Calculated properties

Q: What does DFT (PBEsol) give for monoclinic Ca3MgPAsI2 (Pm)?
A: The mean distance from Ca to its 3 nearest neighbours is 2.865 Å and the mean distance from Mg to its 3 nearest neighbours is 2.587 Å.

Q: What does PET-MAD-S 1.6 (machine-learned potential) give for tetragonal YAu4Ag2 (I4/mmm)?
A: The volume is 19 Å³/atom.

Q: What does TM give for Cu3Si2 (R-3m) (+1.12% shear strain between [0001] and [1-100])?
A: The density of states within about 0.2 eV of the Fermi level is 0.267 states/eV per atom.

Q: What does DFT (r2SCAN) give for orthorhombic ordered Ga0.6In0.4P0.8Sb0.2 (Imm2)?
A: The energy of formation is -0.4 eV/atom.

Q: What does hybrid DFT (HSE06) give for tetragonal LaFeGa5 (P4/mmm) (remark: not the ground state; doubtful)?
A: The lowest optical phonon at the zone centre (negative if imaginary) is 52.10 cm⁻¹.

Q: What does DFT (r2SCAN) give for orthorhombic CdPb2S3 (Immm) (using the MgPb2S3 cell parameters) (remark: without LO-TO splitting)?
A: The top optical phonon is 246 cm-1.

Task: estimate the MS1 result for Sn5Ge2Si3 (R3m).
Answer: density of states within about 0.2 eV of the Fermi level 0.119 states/eV per atom

Task: estimate the PET-OMat-S (machine-learned potential) result for tetragonal Nb4Pt (I4/m).
Answer: elastic constant C44 53.82 GPa, highest zone-centre vibration of the computed cell 240.2 cm⁻¹, Poisson's ratio (Hill average) 0.358, longitudinal speed of sound in a polycrystal 4.982 km/s, transverse speed of sound in a polycrystal 2.341 km/s and elastic Debye temperature 300.9 K